First-principles data

crystal  symmetry  case  theory  remark  ΔE_f [eV]
NaAuPbSe2  P-1  neutral Au interstitial, 30-atom cell, from the pure elements  DFT (LDA)  doubtful: it includes the strain energy of another functional's geometry  1.1
V3Al  Cmmm  neutral V vacancy (next to 14 V), 36-atom cell, Al-rich  DFT-HSE06  doubtful: it includes the strain energy of another functional's geometry  2.9
NiRh2MgN  P4/mmm  neutral N vacancy, 30-atom host supercell, chemical potentials taken from the elemental phases  DFT-r2SCAN  -  -0.1
Eu2SO6  C2/c  neutral O vacancy (site 3 of 3), 36-atom cell, from the pure elements  DFT-PBEsol  -  2.0
Al2Fe6B  P-62m  neutral antisite Fe on the Al sublattice, 27-atom host supercell, chemical potentials taken from the elemental phases  vdW-DF2  doubtful: it includes the strain energy of another functional's geometry  1.2
Cd7S4Se2Te  R3m  neutral antisite S on the Se sublattice (site 2 of 2), 42-atom host supercell, chemical potentials taken from the elemental phases  SevenNet-0 (machine-learned potential)  -  0.0
Sc6As3SeS2  C2/m  neutral Sc vacancy (next to 3 As, 2 S and 1 Se), 36-atom host supercell, chemical potentials taken from the elemental phases  DFT-r2SCAN  -  2.3
CdHg3Zn2S6  P3m1  neutral S vacancy (site 1 of 6), 36-atom cell, from the pure elements  r2SCAN+SOC  doubtful: it includes the strain energy of another functional's geometry  1.9